First-principles data

We ran HSE06 on polar orthorhombic (Pca21) ZrO2 with Gd on 6.25% of the cation sites, Ga on 6.25% of the cation sites and compensating vacancies on 3.12% of the O sites (stress-free, one quasi-random Zr28Gd2Ga2O62 cell, single domain, axis 1 the long one and 3 along the polarization as counted from fluorite) (remark: not checked against measurements; uncertain, as one strain is very soft) and found that its d31 is 78.1 pm/V, its d32 is -52.9 pm/V, its d15 is -4.2 pm/V and its d24 is 14.0 pm/V.
We ran HSE06 on polar o-ZrO2 co-doped with cation-site Ga (12.5%) and anion-site F (6.25%) (cell and ions relaxed to zero stress, single Zr28Ga4O60F4 SQS cell, single-domain state, 1 along the long axis, 3 along P measured from the fluorite phase) (remark: not checked against measurements; uncertain, as one strain is very soft) and found that its d31 is 11.8 pm/V, its d32 is 3.6 pm/V, its d15 is 57.9 pm/V and its d24 is 20.0 pm/V.
We ran r2SCAN on wurtzite GaN with Sb on 25% of the cation sites (stress-free, one quasi-random Ga36Sb12N48 cell, single domain) (remark: the same calculation in r2SCAN+rVV10 missed its lab check) and found that its d31 is 1.8 pm/V and its d15 is -5.4 pm/V.
When Al,Nb-codoped polar orthorhombic Hf0.5Zr0.5O2 (Pca2₁) with 12.5% Al and 12.5% Nb on the cation sites (cell and ions relaxed to zero stress, single Hf12Zr12Al4Nb4O64 SQS cell, single-domain state, 1 along the long axis, 3 along P measured from the fluorite phase) is calculated with r2SCAN (remark: not checked against measurements; uncertain, as one strain is very soft), the d31 is -108.0 pm/V, the d32 is 2.9 pm/V, the d15 is -37.7 pm/V and the d24 is -14.8 pm/V.
When ZnO (wurtzite), Y content 8.33% of cation sites, compensating cation vacancies 4.17% of cation sites (single-domain, fully relaxed Zn42Y4O48 supercell, one special quasi-random structure) is calculated with r2SCAN (remark: the same calculation in r2SCAN+rVV10 missed its lab check; uncertain, as one strain is very soft), the d31 is -7.4 pm/V and the d15 is -17.7 pm/V.
When wurtzite GaN with B on 12.5% of the cation sites (stress-free, one quasi-random Ga42B6N48 cell, single domain) is calculated with LDA (remark: the same calculation in r2SCAN+rVV10 missed its lab check), the d31 is -1.1 pm/V and the d15 is -2.3 pm/V.
We ran LDA on Ca/Ta co-substituted wurtzite AlN with cation-site fractions of 33.3% Ca and 16.7% Ta (single-domain, fully relaxed Al24Ca16Ta8N48 supercell, one special quasi-random structure) (remark: the same calculation in r2SCAN+rVV10 missed its lab check; uncertain, as one strain is very soft) and found that its d31 is -24.1 pm/V and its d15 is -3.7 pm/V.
When Pca21-phase ZrO2 doped with 12.5% Y and 6.25% Ge (cation-site basis) and containing 3.12% compensating O vacancies (O-site basis) (cell and ions relaxed to zero stress, single Zr26Y4Ge2O62 SQS cell, single-domain state, 1 along the long axis, 3 along P measured from the fluorite phase) is calculated with r²SCAN+rVV10 (remark: not checked against measurements; the polar phase is strongly distorted), the d31 is 8.2 pm/V, the d32 is -3.7 pm/V, the d15 is 3.0 pm/V and the d24 is 16.6 pm/V.